compound, case, method, remark, result
amorphous HfO2 with 6.7 OH per nm², "band of the antisymmetric C-H stretch of CH3 bonded to Si (6 modes per cell) at the reacting site after the step O-H* + SiMe3(NMe2) → O-SiMe3* + HNMe2, 1.2 nm² cell", PBEsol, "not checked against measurements; one small patch, and a learned potential made the glass; the product may have lower forms; rough, from few k-points", IR intensity per cell summed over both in-plane directions 30 km/mol
pristine wurtzite ZnO(10-10), "C atom (in C5HF6O2; bonded to H and 2 C) of reacted hexafluoroacetylacetone (enol) (split into C5HF6O2 (on Zn) and H (on O)), coverage 0.75 per nm²", r²SCAN on r²SCAN+rVV10 geometries, other products may be lower, "Bader effective charge of carbon in the ground state 0.09 e; net Bader charge of the core-ionized carbon atom, core-hole charge included -1.23 e; Bader electron gain ΔN of the adsorbate in response to core ionization (overestimates the transferred charge) 0.19"
pristine Pt(111), "Ti atom (in Cl3Ti; bonded to 3 Cl, and to 3 Pt of the surface) of the adsorbed product of the step TiCl4 → TiCl3* + Cl*, coverage 0.94 per nm²", PBEsol ΔSCF on r²SCAN+rVV10 geometries, not checked against measurements; the program warned about the relaxation's electronic state; the product may have lower forms; less sure for a transition metal in a compound, EB(Ti 2p3/2) + Φ(adsorbate-free surface) − EB(Ti 2p3/2 of Ti bonded to 4 Cl in gas-phase TiCl4) -3.38 eV
a-InGaZnO (In:Ga:Zn = 1:2:1), "O atom (bonded to 1 Ga and 2 Zn; 2.92 Å from the defect) at interstitial H (charge +1; as a hydroxyl; nearest metals Ga at 2.4 Å, Ga at 2.8 Å, Ga at 2.8 Å, Zn at 2.8 Å and Ga at 2.9 Å)", r2SCAN, such values missed their lab check; a learned potential made the glass; includes a lasting rearrangement of the glass, ¹⁷O NMR quadrupolar coupling parameter C_Q 5.03 MHz; EFG asymmetry parameter η 0.64
"hydroxylated α-Al2O3(0001), with 15.3 bridging OH per nm²", "reaction O-H* + O-Y(OH)2* → (O)2Y(OH)* + H2O (condensation; following O-H* + YCp3 → O-Y(C5H5)2* + CpH and then O-Y(C5H5)2* + H2O → O-Y(C5H5)(OH)* + CpH and then O-Y(C5H5)(OH)* + H2O → O-Y(OH)2* + CpH; the grafted Y is bonded to one O and two OH of the surface), 1.37 nm² cell", transition-state theory on r²SCAN+rVV10, not checked against measurements; the products lie above the transition state, decadic logarithm of the unimolecular rate constant in s⁻¹ for barrier crossing at 100 °C 4.9; decadic logarithm of the unimolecular rate constant in s⁻¹ for barrier crossing at 200 °C 6.5; decadic logarithm of the unimolecular rate constant in s⁻¹ for barrier crossing at 300 °C 7.5; decadic logarithm of the unimolecular rate constant in s⁻¹ for barrier crossing at 400 °C 8.3
lone Ge ad-atom on Ta(100), -, transition-state theory on r²SCAN+rVV10, this method missed its lab check on barriers, per-path rate constant for hopping in the lowest-barrier direction at 25 °C 5.2e-25 s⁻¹; per-path rate constant for hopping in the lowest-barrier direction at 100 °C 1.4e-17 s⁻¹; per-path rate constant for hopping in the lowest-barrier direction at 250 °C 4.1e-09 s⁻¹; per-path rate constant for hopping in the lowest-barrier direction at 400 °C 0.00020 s⁻¹
amorphous In-Ga-Zn oxide (In:Ga:Zn = 3:2:1), "Zn atom (neighbours O at 1.91, 1.91 and 2.09 Å; H at 1.64 Å; nearest metal Zn at 3.05 Å; 1.64 Å from the defect) at interstitial H (charge -1; as H on metal; nearest metals Zn at 1.6 Å, In at 1.9 Å, In at 2.8 Å, Ga at 3.1 Å and In at 3.4 Å)", HSE06 ΔSCF on r²SCAN geometries, "not checked against measurements; a learned potential made the glass; usually not the lowest form at this charge; includes a lasting rearrangement of the glass; without the cell's charged background, about 0.2 eV higher per unit of positive charge", "Zn 2p chemical shift in binding energy, referenced to the average of all Zn sites in the defect-free film -0.03 eV"
bare Mo(110), "N atom (bonded to 2 C and Si, and to Mo of the surface) of intact adsorbed SiH3(NMe2), coverage 0.89 per nm²", r²SCAN ΔSCF on r²SCAN+rVV10 geometries, "its lab check passed, but had no case like this; at best metastable, as a reacted form is lower", "N 1s binding energy (referenced to the Fermi level, calibrated to one measured line) 398.85 eV"
amorphous oxide of Ga and Zn in the atomic ratio 1:2, "Zn atom (bonded to 4 O; 3.18 Å from the defect) at an O vacancy holding one H (charge -1; as H on metal; the missing O was bonded to 1 Ga and 2 Zn; nearest metals Zn at 1.3 Å, Zn at 2.0 Å, Ga at 2.7 Å, Ga at 3.2 Å and Ga at 3.4 Å)", LAK on r²SCAN geometries, "such values missed their lab check; a learned potential made the glass; metals trap two of the electrons, and in HSE06 such forms are almost never as stable as charge +1; the sign means little, as η is near 1", zinc-67 quadrupolar coupling C_Q -13.0 MHz
"hydroxylated bixbyite In2O3(111), with 3.4 bridging OH per nm²", "C atom (in C9H21O3Ti; bonded to H, O and 2 C; one of 3 alike) of the adsorbed product of the step O-H* + Ti(OiPr)4 → O-Ti(OiPr)3* + iPrOH, coverage 0.56 per nm²", r²SCAN+rVV10, the product may have lower forms, C-H bond distance 1.10 Å; C-O bond distance 1.45 Å; bond distance R(C–C) 1.52 Å; vertical offset Δz from the highest non-H atom of the pre-adsorption surface 1.3 Å
zircon (ZrSiO4), "vacancy on the oxygen sublattice paired with the hydrogen interstitial (V_{O}–H_{i}), charge -3, atom: Si with 3 O at 1.74 to 1.77 Å and 1 H at 1.76 Å, 1.3 Å from the defect", HSE06 ΔSCF on r²SCAN geometries, such values missed their lab check; the frozen core may make Si's shifts 10 to 20% too large, Si 2p XPS chemical shift relative to the defect-free host -2.93 eV
gas-phase electron-impact dissociative ionization FeBr(CO)3 + e⁻ → Br⁺ + Fe(CO)3 + 2e⁻, -, CCSD(T)//ωB97X-D3(BJ), not checked against measurements; some of this molecule's thresholds have a large triples correction; a ground state's spin is unsure; spin-contaminated, thermodynamic threshold energy at 0 K 14.78 eV